GaAs [F-43m], in biaxial tension in (111), equal strains in the plane, free along its normal by r²SCAN -> strain energy (at 24% biaxial strain) 732.0 meV/atom
tungsten disilicide (WSi2) [I4/mmm], C11b structure, in biaxial tension in (110), equal strains in the plane, free along its normal by r²SCAN -> strain energy (at 0.8% biaxial strain) 3.2 meV/atom, strain energy (at 2% biaxial strain) 19.3 meV/atom, strain energy (at 4% biaxial strain) 71.8 meV/atom, strain energy (at 6% biaxial strain) 150.8 meV/atom, strain energy (at 8% biaxial strain) 250.2 meV/atom
gallium nitride (GaN) [P6_3mc], wurtzite structure, in shear on (10-11) along [-12-10], other stresses relaxed by r²SCAN -> strain energy (at 21% shear strain) 162.3 meV/atom, strain energy (at 24.5% shear strain) 216.0 meV/atom, strain energy (at 28% shear strain) 274.4 meV/atom, strain energy (at 31.5% shear strain) 335.1 meV/atom, strain energy (at 33.2% shear strain) 365.2 meV/atom, strain energy (at 35% shear strain) 393.7 meV/atom
titanium nitride (TiN) [Fm-3m], in compression along [110], other stresses relaxed by r²SCAN (remark: past the first instability in r2SCAN) -> strain energy (at 20% compressive strain) 772.3 meV/atom, strain energy (at 22% compressive strain) 948.6 meV/atom, strain energy (at 23% compressive strain) 1040.4 meV/atom, strain energy (at 23.5% compressive strain) 1087.2 meV/atom, strain energy (at 24% compressive strain) 1134.8 meV/atom, strain energy (at 25.1% compressive strain) 1239.0 meV/atom
silicon carbide (SiC) [P6_3mc], 4H polytype, in tension along [2-1-13], other stresses relaxed by r²SCAN -> strain energy (at 1% tensile strain) 1.6 meV/atom, strain energy (at 2.5% tensile strain) 10.1 meV/atom, strain energy (at 5% tensile strain) 38.8 meV/atom, strain energy (at 7.5% tensile strain) 83.7 meV/atom, strain energy (at 10% tensile strain) 141.8 meV/atom, strain energy (at 12.5% tensile strain) 210.4 meV/atom
Al2O3 [R-3c], corundum-type structure, in shear on (11-20) along [1-100], other stresses relaxed by r²SCAN (remark: past the first instability in r2SCAN) -> strain energy (at 17.5% shear strain) 117.4 meV/atom, strain energy (at 19.2% shear strain) 135.9 meV/atom, strain energy (at 21% shear strain) 153.5 meV/atom
aluminum nitride (AlN) [P6_3mc], periodically ordered alloy containing 1 Si_N per 8 N lattice sites, wurtzite structure, neutral Al8N7Si cell of symmetry P3m1, in shear on (10-10) along [-12-10], other stresses relaxed by r²SCAN -> strain energy (at 21% shear strain) 91.5 meV/atom, strain energy (at 24.5% shear strain) 122.7 meV/atom, strain energy (at 26.6% shear strain) 142.7 meV/atom, strain energy (at 27.4% shear strain) 149.6 meV/atom, strain energy (at 28% shear strain) 155.4 meV/atom, strain energy (at 28.9% shear strain) 163.5 meV/atom
iridium (Ir) [Fm-3m], in compression along [100], other stresses relaxed by r²SCAN -> strain energy (at 0.8% compressive strain) 1.4 meV/atom, strain energy (at 2% compressive strain) 8.9 meV/atom, strain energy (at 4% compressive strain) 36.8 meV/atom, strain energy (at 6% compressive strain) 84.2 meV/atom, strain energy (at 8% compressive strain) 150.9 meV/atom
rhodium (Rh) [Fm-3m], in shear on (001) along [100], other stresses relaxed by r²SCAN -> strain energy (at 15.8% shear strain) 162.2 meV/atom, strain energy (at 17.5% shear strain) 185.9 meV/atom
C [P63/mmc], graphitic structure, in tension along [2-1-10], other stresses relaxed by r2SCAN+rVV10 -> strain energy (at 25% tensile strain) 1097.6 meV/atom, strain energy (at 27.5% tensile strain) 1254.5 meV/atom, strain energy (at 30% tensile strain) 1410.5 meV/atom, strain energy (at 32.5% tensile strain) 1564.9 meV/atom, strain energy (at 35% tensile strain) 1717.3 meV/atom, strain energy (at 37.5% tensile strain) 1867.1 meV/atom
silicon (Si) [Fd-3m], periodically ordered alloy containing 1 Ti_Si per 16 Si lattice sites, neutral Si15Ti cell of symmetry F-43m, in shear on (111) along [11-2], other stresses relaxed by r²SCAN (remark: the structure may change to another form before the highest stress) -> strain energy (at 21% shear strain) 103.2 meV/atom, strain energy (at 21.4% shear strain) 106.4 meV/atom, strain energy (at 21.8% shear strain) 109.6 meV/atom, strain energy (at 22.5% shear strain) 115.9 meV/atom, strain energy (at 23.5% shear strain) 124.0 meV/atom, strain energy (at 24.5% shear strain) 132.2 meV/atom
copper (Cu) [Fm-3m], in tension along [110], other stresses relaxed by r²SCAN -> strain energy (at 10% tensile strain) 28.1 meV/atom
tungsten (W) [Im-3m], in shear on (110) along [1-10], other stresses relaxed by r²SCAN -> strain energy (at 17.5% shear strain) 228.7 meV/atom, strain energy (at 19.2% shear strain) 264.3 meV/atom, strain energy (at 21% shear strain) 298.9 meV/atom
lithium niobate (LiNbO3) [R3c], LiNbO3-type structure, in tension along [10-11], other stresses relaxed by r²SCAN (remark: the structure may change to another form before the highest stress; past the first instability in r2SCAN) -> strain energy (at 10% tensile strain) 43.9 meV/atom, strain energy (at 11.2% tensile strain) 52.4 meV/atom, strain energy (at 12.5% tensile strain) 60.9 meV/atom, strain energy (at 15% tensile strain) 78.4 meV/atom, strain energy (at 17.5% tensile strain) 96.7 meV/atom, strain energy (at 20% tensile strain) 115.4 meV/atom
silica (SiO2) [P3_121], α-quartz structure, in compression along [2-1-10], other stresses relaxed by r²SCAN -> strain energy (at 0.8% compressive strain) 0.2 meV/atom, strain energy (at 2% compressive strain) 1.3 meV/atom, strain energy (at 4% compressive strain) 5.1 meV/atom, strain energy (at 6% compressive strain) 11.7 meV/atom, strain energy (at 8% compressive strain) 21.4 meV/atom, strain energy (at 10% compressive strain) 34.1 meV/atom
HfO2 [P21/c], baddeleyite structure, axes a < b < c, β = 100°, in tension along [10-1], other stresses relaxed by r²SCAN -> strain energy (at 10.4% tensile strain) 66.9 meV/atom, strain energy (at 11.2% tensile strain) 76.5 meV/atom, strain energy (at 12.5% tensile strain) 89.1 meV/atom
germanium (Ge) [Fd-3m], in shear on (001) along [100], other stresses relaxed by r²SCAN -> strain energy (at 1.4% shear strain) 0.9 meV/atom, strain energy (at 3.5% shear strain) 5.8 meV/atom, strain energy (at 7% shear strain) 23.0 meV/atom, strain energy (at 10.5% shear strain) 51.1 meV/atom, strain energy (at 14% shear strain) 88.4 meV/atom, strain energy (at 17.5% shear strain) 132.6 meV/atom
nickel monosilicide (NiSi) [Pnma], MnP-type structure, axes b < a < c, in shear on (100) along [010], other stresses relaxed by r²SCAN -> strain energy (at 1.4% shear strain) 1.0 meV/atom, strain energy (at 3.5% shear strain) 6.3 meV/atom, strain energy (at 7% shear strain) 25.0 meV/atom, strain energy (at 10.5% shear strain) 55.1 meV/atom, strain energy (at 10.9% shear strain) 59.4 meV/atom, strain energy (at 11.4% shear strain) 68.5 meV/atom
Ru [Fm-3m], in tension along [100], other stresses relaxed by r²SCAN (remark: past the first instability in r2SCAN) -> strain energy (at 7.5% tensile strain) 75.5 meV/atom, strain energy (at 10% tensile strain) 131.7 meV/atom, strain energy (at 12.5% tensile strain) 200.5 meV/atom, strain energy (at 15% tensile strain) 279.8 meV/atom, strain energy (at 17.5% tensile strain) 366.8 meV/atom, strain energy (at 20% tensile strain) 458.6 meV/atom